Computed values

crystal; system; method; remark; length of the breaking Mo-N bond in the transition state [angstrom]; N-H separation at the saddle point for the nascent bond [angstrom]; transition-state imaginary-mode wavenumber with immobile slab atoms, sign dropped [1/cm]; net atomic Bader charges summed over the adsorbate in the transition state [e]; ΔZPE‡ (forward) [eV]
reaction Mo((CH3)3CN)2(N(CH3)2)2* + H* → Mo((CH3)3CN)2(N(CH3)2)* + HN(CH3)2* on Si-terminated tetragonal MoSi2(112) precovered with 4.8 H per nm²; 1.65 nm² cell; rev-vdW-DF2; the surface itself rearranges; 3.80; 1.51; 1079; -0.77; -0.10